Calculated properties

TiPdPtAu [I-4m2] was studied in PBEsol+SOC, where its ρ(300 K) equals 11.0 μΩ·cm.
Within r2SCAN meta-GGA, orthorhombic HfTa2C3 [Immm] is found to have a shortest Ta–C bond length of 2.25 Å and a shortest Hf–C bond length of 2.26 Å.
orthorhombic BaLaGaO4 [P212121] (T = 300 K) was studied in r2SCAN meta-GGA, where its κL along a equals 2.0 W/(m·K), its κL along b equals 2.0 W/(m·K) and its lattice thermal conductivity along the c axis equals 2.1 W/(m·K).
Al2CO [R-3m] (at 600 K) was studied in r2SCAN meta-GGA, where its κL along a equals 7.0 W/(m·K), its κL along b equals 7.0 W/(m·K) and its lattice thermal conductivity along the c axis equals 8.5 W/(m·K).
Conduction electrons in orthorhombic Ag2AlF5 [Immm] was studied in r2SCAN+SOC, where its maximum power factor per unit relaxation time (PF/τ) at 300 K equals 3.2 ×10¹⁰ W/(m K² s), its maximum power factor per unit relaxation time (PF/τ) at 600 K equals 8.9 ×10¹⁰ W/(m K² s) and its maximum power factor per unit relaxation time (PF/τ) at 900 K equals 16 ×10¹⁰ W/(m K² s).
tetragonal CrSnSbO6 [P42nm] (T = 300 K) was studied in r2SCAN+U, where its size of cubic forces relative to harmonic forces in per cent for classical thermal motion equals 13, its 100 × τ_4ph⁻¹/τ_total⁻¹ for heat-carrying modes equals 3 and its percentage contribution of tunneling to thermal conductivity equals 1.
Within r2SCAN meta-GGA, trigonal CaMg2As2 [P-3m1] is found to have an E_above_hull of 0.0 meV/atom, an E_coh of 3.39 eV per atom and a density of 3.40 g/cc. Experimentally, it has a density of 3.4 g/cm³ (Al2CaSi2 type, X-ray density).
Within r2SCAN+rVV10, orthorhombic MnGaSe3 [Cmc21] (T = 300 K) is found to have a phonon frequency below which 50% of the heat is carried for a grain size of 100 nm of 59 1/cm and a phonon frequency below which 90% of the heat is carried for a grain size of 100 nm of 104 1/cm.